Compound  Space group  Case  Method  Magnetic moment per atom [μB/atom]
intermetallic Sc3CoCu2  Cmmm  (010) face, slab thickness = 6.7 Å  HSE06 hybrid DFT  0.01